Computed values

- CH$_3$CH$_2$CH$_3$ adsorbed on the TiSi$_2$ (131) facet terminated by silicon and titanium (C54 structure, a axis shortest, c axis longest): detailed balance with unit sticking on optB88-vdW//rev-vdW-DF2 (remark: the same calculation in rev-vdW-DF2 missed its lab check on binding energies) log10 of the rate constant for desorption in s⁻¹ at 200 °C 8.5, log10 of the rate constant for desorption in s⁻¹ at 300 °C 9.7, log10 of the rate constant for desorption in s⁻¹ at 400 °C 10.5
- free-standing 1T-SnS$_2$ monolayer with Sb at the Sn site: r2SCAN+rVV10+SOC (remark: such values missed their lab check) E(+/0) - E$_{VBM}$ 1.04 eV, E$_{CBM}$ - E(+/0) 0.91 eV, vacuum-aligned ε(+1/0) -6.07 eV, E(0/−) - E$_{VBM}$ 1.67 eV, E$_{CBM}$ - E(0/−) 0.28 eV, vacuum-aligned ε(0/-1) -5.44 eV
- H-terminated Si(100)-(2×1), one H per surface dimer atom, PCl3 adsorbed, 1.18 nm² cell, gas at 10 Pa: transition-state theory on r2SCAN+rVV10 (remark: not checked against measurements) log10 of the equilibrium fractional coverage by the intact molecule at 250 °C, ignoring reactions -9.5
- the reaction SiI3CH2CHCH2* → CH2CHCH2* + SiI3* on Si-terminated IrSi(011) (axes b < a < c): RPBE//rev-vdW-DF2 TS energy vs. gas-phase reactant 0.89 eV